compound	symmetry	system	method	calculated Eg [eV]
Ti3C2N	I4/mmm	at the lattice parameters of Zr3C2N	DFT-PBEsol	0.00